{"compound": "Ta3Al2", "space_group": "P4/mbm", "method": "DFT-PBEsol", "lowest zone-centre optic mode frequency (negative when imaginary) [cm-1]": 81.04}
{"compound": "SbSeCl", "space_group": "C2/m", "system": "two-dimensional crystal, 2 layers", "method": "HSE06+D3", "electron affinity χ [eV]": 4.7}
{"compound": "ZrTaW2C4", "space_group": "P21/m", "method": "DFT (r2SCAN)", "lattice parameter a [Å]": 6.290, "b-axis length [Å]": 3.136, "c [Å]": 9.521, "D_calc [g/cc]": 12.77, "mean nearest-neighbor separation [Å]": 2.181, "conventional-cell β [°]": 107.6}
{"compound": "V2Fe3Ge", "space_group": "P63/mmc", "system": "neutral Fe vacancy, 36-atom cell", "method": "DFT-PBEsol", "D(E) averaged from about 0.4 eV below to about 0.4 eV above EF [states/eV per atom]": 1.160, "spin polarization ratio near the Fermi energy [%]": 4.27, "total magnetic moment per cell [μB]": 23.3, "maximum local spin moment [μB]": 1.608}